{"formula": "calcium-doped HfO₂ in the polar Pca2_1 phase, Ca on 3.12% of cation sites with compensating V_O on 1.56% of O sites", "case": "(111)-oriented film at -3% epitaxial strain, biaxial, one Hf₃₁CaO₆₃ special quasirandom structure, uniform switching through the Pbcm phase, oxygen ions passing through the cation planes", "xc": "HSE06 on r2SCAN+rVV10 geometries", "theoretical band gap (at the transition state) [eV]": 4.90}
{"formula": "barium-doped ZrO₂ in the polar Pca2_1 phase, Ba on 3.12% of cation sites with compensating V_O on 1.56% of O sites", "case": "(111) film, +1% biaxial strain, one Zr₃₁BaO₆₃ SQS, lowest-barrier unconstrained switching path found, 32 f.u.", "xc": "HSE06 on r2SCAN+rVV10 geometries", "theoretical band gap (at the transition state) [eV]": 5.42}
{"formula": "tetragonal P42/nmc phase of Hf₀.₅Zr₀.₅O₂ with Mo substituting on 12.5% of the cation sublattice, charge-balanced by vacancies on 6.25% of the cation sites", "case": "fully relaxed Zr₁₄Hf₁₂Mo₄O₆₄ supercell, one special quasi-random structure", "xc": "HSE06", "remark": "not checked against measurements; the tetragonal cell is distorted, and is tetragonal only on average", "theoretical band gap (counting any defect levels) [eV]": 3.68}
{"formula": "(21-30)-oriented 180° domain wall in MgTe with the wurtzite structure", "case": "an IDB* broken by a kink at every 2.5 cells, which steps forward by shifting these kinks along", "xc": "r2SCAN+rVV10", "remark": "not checked against measurements; small changes of the gap are unreliable", "theoretical band gap (of a single domain, on the supercell's k-mesh) [eV]": 3.16, "theoretical band gap (with the walls, on the supercell's k-mesh) [eV]": 3.11, "VBM energy measured from the VBM of a single domain [eV]": 0.07, "ΔEc relative to a single domain [eV]": 0.02}
{"formula": "magnesium-doped HfO₂ in the polar Pca2_1 phase, Mg on 3.12% of cation sites with compensating V_O on 1.56% of O sites", "case": "(001) epitaxial film, -3% biaxial strain, alloy modeled by one Hf₃₁MgO₆₃ SQS", "xc": "PBEsol", "remark": "not checked against measurements", "theoretical band gap (counting any defect levels) [eV]": 3.75}
{"formula": "perovskite SrTiO₃ with 4 Sr replaced by Ca in a supercell of 8 formula units", "case": "one quasi-random cell, (001) film clamped to the lattice of SrVO3, space group Pm", "xc": "HSE06 on r2SCAN+rVV10 geometries", "remark": "not checked against measurements; for one orientation of the dopants", "theoretical band gap [eV]": 3.73}
{"formula": "(Mg, Si)-codoped w-GaN with Mg on 16.7% and Si on 16.7% of cation sites", "case": "(0001) epitaxial film, 0% biaxial strain, alloy modeled by one Ga₃₂Mg₈Si₈N₄₈ SQS", "xc": "r2SCAN+rVV10", "remark": "the same calculation in HSE06 missed its lab check", "theoretical band gap (counting any defect levels) [eV]": 2.13}
{"formula": "strontium-doped ZrO₂ in the polar Pca2_1 phase, Sr on 3.12% of cation sites with compensating V_O on 1.56% of O sites", "case": "biaxially strained (-3%) (001) film, single Zr₃₁SrO₆₃ SQS, coherent polarization reversal by exchange of the polar and nonpolar spacer layers", "xc": "HSE06 on r2SCAN+rVV10 geometries", "theoretical band gap (at the transition state) [eV]": 5.21}
{"formula": "perovskite BaTiO3 with 1 Sn for Ti in 8 formula units", "case": "stress-free, space group R3m", "xc": "DD-PBE0 on r2SCAN+rVV10 geometries", "remark": "not checked against measurements", "theoretical band gap [eV]": 4.08}
{"formula": "gadolinium-doped Hf₀.₅Zr₀.₅O₂ in the polar Pca2_1 phase, Gd on 6.25% of cation sites with compensating V_O on 1.56% of O sites", "case": "zero external stress, single Hf₁₅Zr₁₅Gd₂O₆₃ SQS cell, concerted ferroelectric switching via tetragonal geometry", "xc": "HSE06 on r2SCAN+rVV10 geometries", "remark": "the tetragonal structure is distorted; 4f levels left out", "theoretical band gap (at the transition state) [eV]": 5.26}
{"formula": "barium-doped HfO₂ in the polar Pca2_1 phase, Ba on 3.12% of cation sites with compensating V_O on 1.56% of O sites", "case": "(001) film, -2% biaxial strain, one Hf₃₁BaO₆₃ SQS, lowest-barrier unconstrained switching path found, 32 f.u.", "xc": "HSE06 on r2SCAN+rVV10 geometries", "theoretical band gap (at the transition state) [eV]": 5.65}
{"formula": "layered hexagonal (held flat) GaN with Mg on 8.33% of the cation sites and Hf on 8.33% of the cation sites", "case": "stress-free, one quasi-random Ga40Mg4Hf4N48 cell", "xc": "LDA", "remark": "the same calculation in HSE06 missed its lab check", "theoretical band gap (counting any defect levels) [eV]": 1.53}
{"formula": "AlN with 33.3% cation-site Gd doping in the layered-hexagonal (h-BN-type) phase, layers held planar", "case": "epitaxial constraint: wurtzite-phase (0001), biaxial strain +3%, single quasirandom configuration, Al₃₂Gd₁₆N₄₈", "xc": "HSE06 on r2SCAN+rVV10 geometries", "remark": "this method missed its lab check; 4f levels left out", "theoretical band gap (counting any defect levels) [eV]": 2.36}
{"formula": "wurtzite GaN with B on 16.7% of the cation sites", "case": "(0001) film at +2% biaxial strain, one quasi-random Ga40B8N48 cell, uniform polarization reversal through the layered hexagonal structure", "xc": "HSE06 on r2SCAN+rVV10 geometries", "theoretical band gap (at the transition state) [eV]": 2.73}
{"formula": "Ruddlesden–Popper (RP) compound Ba₂ZrO₄", "case": "pseudomorphic (001) layer, equibiaxial strain 0%, crystal symmetry I4/mmm", "xc": "DD-PBE0 on r2SCAN+rVV10 geometries", "remark": "not checked against measurements; functionals give different space groups", "theoretical band gap [eV]": 5.11}
{"formula": "wurtzite AlN with B on 4.17% of the cation sites", "case": "(0001) film at +2% biaxial strain, one quasi-random Al46B2N48 cell, uniform polarization reversal through the layered hexagonal structure", "xc": "HSE06 on r2SCAN+rVV10 geometries", "theoretical band gap (at the transition state) [eV]": 4.63}